Simulation summary

Formula & System & Functional & Remark & Difference in gas-referenced transition-state energy between the covered and clean surfaces (covered − clean) [eV] \\
\hline
reaction Rh(hfac)(CO)2* → Rh(CF3C(O)CC(CF3)O)(CO)2* + H* on Rh(211) precovered with 1.1 hfac per nm² & 1.78 nm² cell, hfac: hexafluoroacetylacetonate & rev-vdW-DF2 & this method missed its lab check on clean surfaces' barriers; a lower path, on which other bonds change too, may exist; it binds differently on the clean surface & 1.03 \\
the reaction HCOOH* → HCO* + OH* on Ir(111) precovered with 1.9 hfac per nm² & 1.61 nm² cell, hfac: hexafluoroacetylacetonate & optB88-vdW//rev-vdW-DF2 & the same calculation in rev-vdW-DF2 missed its lab check on clean surfaces' barriers; the clean surface's cell may differ in width & 0.05 \\
dissociation of adsorbed AlH$_{3}$(N(CH$_{3}$)$_{3}$) into adsorbed AlH$_{3}$ and adsorbed N(CH$_{3}$)$_{3}$ on Mo(110) with 8.0 Cl nm⁻² preadsorbed & lateral cell area: 1.12 nm² & rev-vdW-DF2 & this method missed its lab check on clean surfaces' barriers; the barrier may be too high, as the path starts above the reactants' lowest state; the layer rearranges into a higher form than its reference, and a lower one may exist; the clean surface was searched harder than the layer; only an estimate, as no saddle converged & 2.48 \\
CH$_{3}$OH(a) → CH$_{3}$O(a) + H(a) on Ru(0001) precovered with 1.3 2,3-dimethylbutadiene/nm² & 1.59 nm² cell, dmbd: 2,3-dimethylbutadiene & optB88-vdW//rev-vdW-DF2 & the same calculation in rev-vdW-DF2 missed its lab check on clean surfaces' barriers; the clean surface's cell may differ in width & -0.07 \\